Computed values

r²SCAN gives In3HfSc2 in P4/mmm, #123 a cell volume per atom of 21.9 A^3/atom.